Calculated properties

| Compound | Symmetry | System | Method | Remark | E_f [eV per atom] |
|---|---|---|---|---|---|
| Na2LaYTe2S2 | P2/m | - | optB88-vdW | doubtful: it includes the strain energy of another functional's geometry | -1.72 |
| Co2AuSn4 | R-3m | - | r2SCAN | - | 0.00 |
| La2AsBi | R-3m | - | PBEsol | - | -1.28 |
| Ge4Si | C2/m | - | vdW-DF | doubtful: it includes the strain energy of another functional's geometry | 0.08 |
| Pt5Zn2Al | Pbam | - | r2SCAN | - | -0.67 |
| Na2GaBO4 | I-4 | - | MACE-MPA-0 (machine-learned potential) | - | -2.14 |
| Y3Au3Ag3InGa2 | Imm2 | - | r2SCAN | - | -0.55 |
| Sn2HfF8 | C2/m | - | HSE06 | doubtful: it includes the strain energy of another functional's geometry | -3.05 |
| Hf3ZrPd4Ge4 | Pm | - | r2SCAN+D3(BJ)+SOC | - | -0.91 |
| As2S2Se | P2_1/c | two-dimensional structure, 1L | rVV10 | - | -0.06 |
| Ta2Ru3Al | P4/mmm | - | PBEsol | - | -0.52 |
| Nb4Ru5Ni | C2/m | - | LDA | doubtful: it includes the strain energy of another functional's geometry | -0.19 |